{"compound": "amorphous-phase In₂O₃", "system": "In atom (bonded to 6 O at 2.13 to 2.29 Å), defect-free, melt-quenched sample 3", "method": "HSE06 on r2SCAN geometries", "remark": "such values missed their lab check, which had only other elements; a learned potential made the glass", "¹¹⁵In quadrupole coupling C_Q (eQV_zz/h) [MHz]": 173}
{"compound": "elementary step CF₃C(O)CC(CF₃)O* + * → CC(CF₃)O* + CF₃CO* on Rh(111)", "method": "r2SCAN+rVV10//rev-vdW-DF2", "remark": "not checked against measurements; the slab's lower magnetic state isn't used", "surface reaction energy ΔE, each adsorbate in its own cell [eV]": -0.39}
{"compound": "bare Ru(0001) surface", "system": "reaction Hf(NEtMe)4 → C12H31HfN4* + H* (by C-H scission; Hf(NEtMe)4 = tetrakis(ethylmethylamido)hafnium) at a full inhibitor layer of trimethoxy(propyl)silane (bound by Si(nPr)(OMe)3 → SiC6H15O3* + ½ H2; 1.9 per nm²), 1.57 nm² supercell", "method": "optB88-vdW//r2SCAN+rVV10", "remark": "not checked against measurements; the inhibitors move aside, over an unknown barrier", "reaction energy from the separated reactants to the adsorbed products [eV]": -0.44}
{"compound": "Si", "space_group": "Fd-3m", "system": "slip by 1/2[1-10] on (111), shuffle-set slip, in-plane biaxial strain of −2% (negative = compressive)", "method": "LDA on r2SCAN geometries", "remark": "not checked against measurements", "γ_usf with in-plane atomic positions held fixed and relaxation along the plane normal [mJ/m²]": 1395}
{"compound": "adsorbed NbBr₂ + adsorbed H → adsorbed NbBr + adsorbed HBr on Si-terminated NbSi₂(10-12)", "method": "optB88-vdW//rev-vdW-DF2", "remark": "this method puts whole depositions too far uphill; the surface itself rearranges", "surface reaction energy ΔE, each adsorbate in its own cell [eV]": 1.71}
{"compound": "substitutional N at the O site in low-density amorphous InGaZnO₄ (ρ = 4.75 g/cm³)", "system": "O site, d(O–Zn) = 1.95, 2.00, 2.05 Å and d(O–In) = 2.06 Å in the defect-free cell", "method": "HSE06 (relaxed in HSE06)", "remark": "a learned potential made the glass; not checked against measurements, and a related check on crystals missed; the RPA puts such levels lower in energy; one site in one model", "charge-state transition level (+/-) under the CBM [eV]": 0.79}
{"compound": "gas-phase dissociative ionization e⁻ + HNsBu2 → CH3CH2CH(CH3)NH + CH3CHCH2CH3⁺ + 2 e⁻", "system": "parent molecule: di-sec-butylamine", "method": "ωB97M-V//ωB97X-D3(BJ)", "0 K thermochemical limit for the reaction [eV]": 10.52}
{"compound": "second activated complex formed as water breaks the Si–N bond of Si(OH)₃-NHSiH₃ (a cluster mimicking silicon nitride) with the help of H₂SO₄ in an aqueous medium", "system": "3 further explicit waters, etchant at 1 mol/L, its parts already together, associative path; at this point: Si-N breaks and H transfer", "method": "ωB97M-V/SMD//B3LYP-D4", "bond order (Wiberg) of the Si–N linkage to the departing fragment": 0.34, "intrinsic atomic orbital (IAO) charge on the Si center [e]": 1.88, "leaving N atom charge (IAO) [e]": -0.95}
{"compound": "gaseous SnCl3(OH)", "system": "name: trichloro(hydroxo)tin", "method": "ωB97M-V without VV10//ωB97X-D3(BJ)", "electric dipole moment [D]": 1.29}
{"compound": "gas-phase reaction BMe2(OtBu) → BMe2(OH) + Me2C=CH2", "method": "ωB97M(2)//PBE0-D3(BJ)", "remark": "not checked against measurements", "one-step activation enthalpy at 298 K [kJ mol⁻¹]": 232.5}
{"compound": "solution-phase reaction H₃PO₄ + Sn(OH)₃(OIn(OH)₂(H₂O)) = P(O)(OH)₂(OIn(OH)₂(H₂O)) + Sn(OH)₄ (forward direction, solvent: water)", "system": "non-ionized species at 1 mol·L⁻¹ in pure water, solvent not modeled explicitly", "method": "DLPNO-CCSD(T)/CBS//B3LYP-D4 plus ωB97M-V/SMD solvation", "remark": "checked against only a few measurements", "Gibbs free energy of reaction at 25 °C [kJ mol⁻¹]": -40.7}
{"compound": "CHC(ads) → C2(ads) + H(ads) on the Mo(111) surface", "method": "rev-vdW-DF2", "remark": "not checked against measurements", "surface reaction energy ΔE, each adsorbate in its own cell [eV]": -0.30}
{"compound": "hydrogen-passivated (2×1) reconstruction of the germanium (001) surface, outside the reaction site", "system": "reaction SiH3* + H* → SiH2* + H2(g) (elimination from an adsorbed fragment; the group's H leaves with the other site's H) at neighbouring atoms of two dimers in one row (Ge-SiH3 and Ge-H), 2.56 nm² surface cell", "method": "HSE06-D3(BJ)//r2SCAN+rVV10", "remark": "not checked against measurements; may be too high, as the path was followed without spin; the path's product lies well above the lowest", "reverse activation energy from the adsorbed products [eV]": 0.39}
{"compound": "gas-phase dissociative ionization e⁻ + MoMeF → MoMe + F⁺ + 2 e⁻", "method": "ωB97M-V//ωB97X-D3(BJ)", "remark": "not checked against measurements", "0 K thermochemical limit for the reaction [eV]": 22.66}
{"compound": "Sc-doped wurtzite GaN with Sc on 16.7% of cation sites", "system": "(0001) growth plane, -3% biaxial strain, disorder represented by a single quasi-random Ga₄₀Sc₈N₄₈ supercell", "method": "PBEsol", "remark": "not checked against measurements", "κ_⊥ (static, perpendicular to c, fixed strain)": 10.16, "ε_33^S (static)": 11.52}
{"compound": "non-crystalline In–Ga–Zn oxide with [In]:[Ga]:[Zn] = 5:1:6", "system": "In atom (bonded to 5 O and 1 H; to 5 O without the defect; 2.17 Å from the defect) at interstitial H (charge -1; as H on metal; nearest metals In at 2.1 Å, In at 2.2 Å, In at 2.2 Å, In at 2.9 Å and Zn at 2.9 Å)", "method": "HSE06 on r2SCAN geometries", "remark": "such values missed their lab check, which had only other elements; a learned potential made the glass; usually not the lowest form at this charge", "¹¹⁵In quadrupole coupling C_Q (eQV_zz/h) [MHz]": -106}
{"compound": "amorphous Al₂O₃ with 7.2×10¹⁴ OH/cm²", "system": "Mo(CO)6 adsorbed on a full inhibitor layer of (dimethylamino)trimethylsilane (bound by SiMe3(NMe2) + H* → SiC3H9* + C2H7N; 2.7 per nm²), less one molecule per cell,, 1.11 nm² supercell, gas pressure 10 Pa", "method": "transition-state theory on r2SCAN+rVV10", "remark": "not checked against measurements; one patch of a glass that a learned potential made; the slab has a lower form; with estimated vibrations", "log10 of the equilibrium fractional coverage of the molecular (non-dissociated) precursor state at 250 °C, ignoring its reactions": -6.7}
{"compound": "amorphous SiO₂ with 4.1×10¹⁴ OH/cm²", "system": "reaction O-[C4H12NSi]* + Ru(EtCp)(dmpd) → O-Ru(EtCp)* + [C4H12NSi]dmpd (Ru(EtCp)(dmpd) = (2,4-dimethylpentadienyl)(ethylcyclopentadienyl)ruthenium) at a full inhibitor layer of bis(dimethylamino)dimethylsilane (bound by SiMe2(NMe2)2 + H* → SiC4H12N* + C2H7N; 2.1 per nm²), less one molecule per cell,, 1.45 nm² supercell, gas pressure 10 Pa", "method": "transition-state theory on ωB97M-V//r2SCAN+rVV10", "remark": "not checked against measurements; from a constrained structure, not a true saddle; one patch of a glass that a learned potential made; the final products' energy is unknown; the reference layer relaxed to a lower form; the slab has a lower form; with estimated vibrations", "log10(r_net / s⁻¹) per site at 150 °C, competing reactions neglected": -35.3, "log10(r_net / s⁻¹) per site at 250 °C, competing reactions neglected": -28.9, "log10(r_net / s⁻¹) per site at 350 °C, competing reactions neglected": -24.5}
{"compound": "zinc-blende InP", "space_group": "F-43m", "system": "As on In's site, charge +2", "method": "PBEsol", "isotropic on-site force constant of As [eV/Å²]": 10.6}
{"compound": "hydroxylated monoclinic HfO₂ (-111) facet with 2.3 terminal OH and 2.3 μ-OH groups per nm²", "system": "Al atom (bonded to 3 Cl, and to 2 O of the surface) of intact adsorbed AlCl3, at a coverage of 0.76/nm²", "method": "r2SCAN on r2SCAN+rVV10 geometries", "atoms-in-molecules (AIM) charge on Al in the ground state [e]": 2.44, "q_Bader(Al) with the core hole (hole charge included) [e]": 2.69, "adsorbate Bader electron gain in the core-hole state (overstates charge transfer)": 0.29}
{"compound": "transition state of the first step in aqueous-phase Si-Sn cleavage of the SiGeSn model compound Si(OH)₃-SnH₃ by H2O", "system": "3 further explicit waters, in pure water, associative path; at this point: Si-O forms", "method": "ωB97M-V/SMD//B3LYP-D4", "bond order (Wiberg) of the Si–Sn linkage to the departing fragment": 0.88, "intrinsic atomic orbital (IAO) charge on the Si center [e]": 1.47, "leaving Sn atom charge (IAO) [e]": 0.41, "Wiberg bond index of the forming Si–O bond": 0.23}
{"compound": "Ir(111), with a quarter layer of O in fcc hollows (2×2)", "system": "O atom (in C3H5O; bonded to C, and to Ir of the surface) of reacted EtCOOH (split into C3H5O (on Ir and O) and OH (on Ir)), coverage 0.98 per nm²", "method": "r2SCAN ΔSCF on r2SCAN+rVV10 geometries", "remark": "not checked against measurements; other products may be lower", "core-level O 1s binding-energy shift (relative to O bonded to C in gaseous EtCOOH, after adding the adsorbate-free surface's work function) [eV]": -1.25, "initial-state part of the O 1s shift (relative to O bonded to C in gaseous EtCOOH, after adding the adsorbate-free surface's work function) [eV]": 2.08, "final-state (screening) part of the O 1s shift (relative to O bonded to C in gaseous EtCOOH, after adding the adsorbate-free surface's work function) [eV]": -3.33}
{"compound": "B-doped layered hexagonal Al₀.₇₅Sc₀.₂₅N (2.08% of cation sites, layers held flat)", "system": "cell and ions relaxed to zero stress, single Al₃₅Sc₁₂BN₄₈ SQS cell", "method": "HSE06 on r2SCAN+rVV10 geometries", "remark": "this method missed its lab check", "calculated energy band gap (counting any defect levels) [eV]": 2.99}
{"compound": "gaseous Sb(OMe)3", "system": "name: trimethoxoantimony", "method": "CCSD(T)//ωB97X-D3(BJ)", "remark": "not checked against measurements", "vertical ionisation energy (VIE) [eV]": 9.91, "first adiabatic ionization energy [eV]": 9.30, "adiabatic electron affinity (AEA) [eV]": 0.16, "anion vertical detachment energy [eV]": 1.95}